Computed values

Calculations on Ge3Sn6C in R3m (external pressure of 3 GPa) with PBEsol yield a lowest optical phonon at the zone centre (negative if imaginary) of 20.20 cm⁻¹. Calculations on Mg4CsPAs2 in P4/mmm ((100) biaxial strain, ε = -1%) with PBEsol (remark: doubtful) yield a static permittivity of 13.5.